First-principles data

[transition-state theory on HSE06-D3(BJ)//r2SCAN+rVV10] amorphous SiO2 surface with an OH density of 4.1 nm⁻², reaction O-H* + Ru(dmpd)2 → O-Ru(dmpd)* + Hdmpd (Ru(dmpd)2 = bis(2,4-dimethylpentadienyl)ruthenium) at a full inhibitor layer of (dimethylamino)trimethylsilane (bound by SiMe3(NMe2) + H* → SiC3H9* + C2H7N; 2.8 per nm²), 10 Pa gas pressure, 1.45 nm² cell (remark: not checked against measurements; from a constrained structure, not a true saddle; one patch of a glass that a learned potential made; the slab has a lower form; with estimated vibrations): Arrhenius parameter E_a for the rate constant from the adsorbed state at 250 °C = 3.47 eV, log10 of the rate constant from the adsorbed state in s⁻¹ at 250 °C = -19.9, log10 of the reaction probability at 250 °C = -33.7